When a slab cut parallel to the (110) plane of AgAuMg2 (about 9 Å thick, with Pd for the outermost Ag) is calculated with r²SCAN (remark: doubtful), the density of states within about 0.2 eV of the Fermi level is 0.366 states/eV per atom.

We ran GGA-PBEsol on CoRh4Ir5 (101) (space group P4/mmm) (10.6 Å film) and found that its density of states within about 0.2 eV of the Fermi level is 1.304 states/eV per atom, its spin polarisation near the Fermi level is -2.25 % and its largest spin moment on one atom is 1.423 μB.

We ran r²SCAN on AlFe3 (100) (space group I4/mmm) (4.0 Å film) and found that its density of states within about 0.2 eV of the Fermi level is 0.737 states/eV per atom, its spin polarisation near the Fermi level is -36.89 % and its largest spin moment on one atom is 2.754 μB.

When a slab cut parallel to the (110) plane of GaZnMg4 (about 12 Å thick, with Si for the outermost Ga) is calculated with HSE12 (remark: doubtful), the density of states within about 0.2 eV of the Fermi level is 0.244 states/eV per atom.

We ran r2SCAN+D3(BJ)+SOC on In2Zn2Mg2Sr (11-20) (space group R-3m) (4.6 Å film) (remark: doubtful) and found that its density of states within about 0.2 eV of the Fermi level is 0.578 states/eV per atom.

We ran HSE on MnCrV3 (001) (space group Cmcm) (6.1 Å film) and found that its density of states within about 0.2 eV of the Fermi level is 0.757 states/eV per atom.

When the (010) surface of Ba2CaNbO6 (space group C2/m) (5.9 Å film) is calculated with r²SCAN, the density of states within about 0.2 eV of the Fermi level is 0.887 states/eV per atom.

We ran GGA-PBEsol on Nb4Ta5Zr (space group P4/mmm) and found that its density of states within about 0.2 eV of the Fermi level is 1.419 states/eV per atom.

When ZrHfS2Te2 (space group C2/m) is calculated with r2SCAN+SOC, the density of states within about 0.2 eV of the Fermi level is 0.108 states/eV per atom.

We ran r²SCAN on the (110) surface of ScZrNi2 (space group Fm-3m) (8.9 Å film) and found that its density of states within about 0.2 eV of the Fermi level is 0.873 states/eV per atom.

We ran r²SCAN on CuBa2O3 (100) (space group Immm) (9.4 Å film) and found that its density of states within about 0.2 eV of the Fermi level is 0.243 states/eV per atom.

We ran HSE on Au3Pd3Mg (10-11) (space group P63/m) (7.6 Å film) and found that its density of states within about 0.2 eV of the Fermi level is 0.216 states/eV per atom.

We ran GGA-PBEsol on RuIr2NiAl4 (space group P4mm) and found that its density of states within about 0.2 eV of the Fermi level is 0.222 states/eV per atom, its shear modulus (Hill average) is 124.2 GPa, its Young's modulus (Hill average) is 313.6 GPa, its elastic constant C11 is 364.6 GPa, its elastic constant C12 is 149.7 GPa and its elastic constant C13 is 143.3 GPa.

When IrMnCaGe2 (100) (space group I-4m2) (8.0 Å film) is calculated with rVV10, the density of states within about 0.2 eV of the Fermi level is 0.547 states/eV per atom, the spin polarisation near the Fermi level is 4.40 % and the largest spin moment on one atom is 3.212 μB.

We ran HSE on a (0001) film of Rh2Pd3 (about 11 Å thick ({111} on the underlying cubic axes), with Co for the outermost Rh) and found that its density of states within about 0.2 eV of the Fermi level is 0.558 states/eV per atom, its spin polarisation near the Fermi level is -55.77 % and its largest spin moment on one atom is 2.263 μB.

When Ir2TaTi (110) (space group P4/mmm) (8.2 Å film) is calculated with r²SCAN, the density of states within about 0.2 eV of the Fermi level is 0.825 states/eV per atom.

We ran mBEEF on Ga2LaSi2 (space group P-3m1) and found that its density of states within about 0.2 eV of the Fermi level is 0.361 states/eV per atom.

When 3C-Ag (311) (9.8 Å film) is calculated with GGA-PBEsol, the density of states within about 0.2 eV of the Fermi level is 0.281 states/eV per atom.

When Ga2Ni2LaMg (space group P-3m1) is calculated with GGA-PBEsol, the density of states within about 0.2 eV of the Fermi level is 0.619 states/eV per atom, the shear modulus (Hill average) is 39.85 GPa, the Young's modulus (Hill average) is 104.4 GPa, the elastic constant C11 is 172.8 GPa, the elastic constant C12 is 64.37 GPa and the elastic constant C13 is 54.82 GPa.

When Cu2CaSi (10-10) (space group R-3m) (3.5 Å film) is calculated with DFT-LDA, the density of states within about 0.2 eV of the Fermi level is 0.366 states/eV per atom.

We ran BEEF-vdW on SnAu2In2 (010) (space group P21/m) (9.4 Å film) (remark: doubtful) and found that its density of states within about 0.2 eV of the Fermi level is 0.474 states/eV per atom.

When Mo2Ta3 (110) (space group I4/mmm) (4.5 Å film) is calculated with HSE (remark: doubtful), the density of states within about 0.2 eV of the Fermi level is 0.730 states/eV per atom.

We ran GGA-PBEsol on the (110) surface of Rh3PtAl4 (space group P4/mmm) (8.3 Å film) and found that its density of states within about 0.2 eV of the Fermi level is 0.436 states/eV per atom.

We ran GGA-PBEsol on SnTi5 (space group Cmmm) and found that its density of states within about 0.2 eV of the Fermi level is 1.222 states/eV per atom.